crystal; space group; theory; ΔHf [eV per atom]
Ni₄Co₂FeMn; Pmm2; MACE-MPA-0 (machine-learned potential); 0.0